DFT results

At the vdW-DF3-opt2 level, trigonal Sc₉Al₃O₂ [P3̄m1] shows a DOS within ~0.4 eV of EF of 0.868 states/eV per atom.
According to optB88-vdW, the (010) monoclinic K₂PbSSe surface [P2₁/m] (4.3 Å thin film) has a calculated E_gap of 2.5 eV.
At the HSE06+D3 level, a sheet of AuNbS3 [P21/m] (2 layers) shows an energy of cleavage of 0.4 J m-2.
According to PBEsol, the (010) monoclinic TaSiC₂ surface [Cm] (4.9 Å thin film) has a DOS within ~0.2 eV of EF of 0.209 states/eV per atom.
According to r²SCAN, the (010) facet of orthorhombic TlF (thallium(I) fluoride) [Pmmn] (17.8 Å thin film) has a calculated minimum direct energy gap of 3.765 eV.
At the r2SCAN+SOC level, the (100) tetragonal ErIr₂Si₂ surface [I4/mmm] (4.0 Å thin film) (remark: doubtful) shows a DOS within ~0.2 eV of EF of 1.128 states/eV per atom.
According to vdW-DF3-opt1, YSc5S6 [C2/m] has a DOS within ~0.4 eV of EF of 0.548 states/eV per atom.
At the rev-vdW-DF2 level, Pt5S4Se3Te3 [P1] shows a DOS within ~0.4 eV of EF of 0.259 states/eV per atom.
According to r2SCAN+D3(BJ), Cd incorporated on the Ag sublattice in monoclinic AgP₃O₈ [C2/m] (sublattice concentration 1/4) (remark: doubtful: it relaxed to a cell whose proportions differ from the given one's by over 8%) has a substitution energy E_sub of 0.3 eV.
At the rMS-RPBEl level, the (010) monoclinic Cs₂PbSbH surface [P2₁/m] (9.3 Å thin film) (remark: doubtful: it includes the strain energy of another functional's geometry) shows a surface formation energy of 0.2 J m-2.
At the TASK level, monoclinic CsCdInP₂ [C2/m] shows a directionally averaged hole effective mass (harmonic mean) of 0.838 m₀.
According to r²SCAN, the (100) tetragonal SrFeRhAs₂ surface [I4̄m2] (7.9 Å thin film) has a DOS within ~0.2 eV of EF of 0.403 states/eV per atom, a spin polarization near the Fermi level of 33.12 % and a largest atomic spin magnetic moment of 2.507 Bohr magnetons.
At the LDA level, Ga substituting for Zn in BaLaAu2Zn2 [P-3m1] (25% Ga) shows a DOS within ~0.4 eV of EF of 0.740 states/eV per atom.
At the SevenNet-0 (machine-learned potential) level, a neutral Au-site vacancy (site 4 of 5) in tetragonal CrAu₁₂In₃ [P4/mmm] (pure-element reservoirs, 32-atom supercell) shows an E_form of 0.3 eV.
At the r²SCAN level, the (101̄0) hexagonal Y₂ZrIr₃ surface [P6₃/mmc] (4.9 Å thin film) shows a vacuum work function of 3.3 eV.
According to PBEsol, the (100) tetragonal CsRbH₂Cl₄ surface [I422] (7.2 Å thin film) has a calculated E_gap of 5.5 eV.
According to rev-vdW-DF2, monoclinic In₃GaAl₂N₆ [C2] has a calculated minimum direct energy gap of 1.101 eV.
At the optB88-vdW level, the (101̄1) trigonal Ta₂W surface [P3̄m1] (9.2 Å thin film) shows a DOS within ~0.2 eV of EF of 1.046 states/eV per atom.
According to r2SCAN+SOC, monoclinic Sc₆Te₃S₂ [C2] has a mean atomic volume of 23 A^3/atom.
According to HSEsol, HfPdAgAl [F-43m] has a DOS within ~0.4 eV of EF of 0.308 states/eV per atom.
At the PBEsol level, La substituting for Pu in PuH2 [Fm-3m] (1 in 8) (remark: not the ground state) shows a lattice constant a of 5.289 Å, a ⟨dNN⟩ (dopant site, 8-fold coordination) of 2.371 Å and a change in cell volume per atom of 2.498 %.
At the LDA level, the (110) surface of Bi2Ge2O7 [C2/m] (17.0 Å film) shows an E_vac − E_VBM of 6.5 eV.
According to HSE06, the (010) surface of Al5As3Sb2 [Cm] (6.2 Å film) has a calculated E_gap of 0.7 eV.
At the r²SCAN level, a (001)-cut slab of NiAu₂Zn₂ (~11 Å thick, indexed on the ordered crystal's axes, outermost Zn replaced by Li) shows a vacuum work function of 3.2 eV.
At the PET-OMat-S+D3(BJ) (machine-learned potential) level, tetragonal Al₁₀As₈BiP [P4̄] shows a bulk modulus of 71 GPa.
At the PBEsol level, the (100) monoclinic CrPd₂Au₆ surface [C2/m] (11.5 Å thin film) (remark: not the ground state) shows a net spin moment of 0.4 μB/atom.
At the r2SCAN+D3(BJ)-ATM level, Na incorporated on the Mg sublattice (site 1 of 2) in tetragonal Mg₃In₂Ge₃N₈ [P4̄] (sublattice concentration 1/6) shows a total spin magnetic moment of the cell of 1 Bohr magnetons and a largest atomic spin magnetic moment of 0.391 Bohr magnetons.
According to PBEsol, orthorhombic LaPdIn₄ [Cmcm] has a lowest zone-center optical phonon frequency (negative if imaginary) of 44.46 cm⁻¹.
According to HISS+SOC, tetragonal Ta₂Ru [P4/mmm] has a DOS within ~0.2 eV of EF of 0.407 states/eV per atom.
At the PBEsol level, the (100) surface of Np2Rh2In [P4/mbm] (7.5 Å film) shows a vacuum work function of 3.3 eV.
At the HSE06 level, monoclinic Cu₂HgGeSSe₃ [Cm] shows a calculated E_gap of 0.7 eV.
According to r2SCAN+rVV10, Hf incorporated on the Ti sublattice in hexagonal Ti₂PtCuAl₂ [P6̄m2] (sublattice concentration 1/16) (remark: doubtful: the cells may differ in a second way, such as a distortion that only some of them made, so their differences needn't come from the stated change) has a substitution energy E_sub of -0.2 eV.